DFT results

At the HSE06 level, interstitial copper near the interface between amorphous HfO<sub>2</sub> and the underlying amorphous InGaZn<sub>4</sub>O<sub>7</sub> (1.7 Å deep in a-InGaZn<sub>4</sub>O<sub>7</sub> from interface 2, 4 O bonded in charge state +3, 3 O + 2 Zn bonded in charge state +1) (remark: one site in one model; one charge is only metastable; the glass itself may hold the carrier; includes a wider rearrangement of the stack; the defect moves or rebonds away from this site; its depth differs with its charge; includes rebonding) shows a charge transition level above the a-InGaZn<sub>4</sub>O<sub>7</sub> VBM for +1 → +2, at the fixed geometry of the initial charge state of 1.12 eV, a lattice relaxation energy following the vertical +1 → +2 transition of 1.43 eV and a ΔQ = (Σ m<sub>i</sub> ΔR_i²)^½ between charge states +2 and +1 of 28.5 amu^½ Å.